formula	symmetry	method	width of hyperbolic range [eV]	mean interband ε2 from 800 to 2500 nm
tetragonal AgNi3Ca2As4	P-4m2, #115	r²SCAN	0.00	38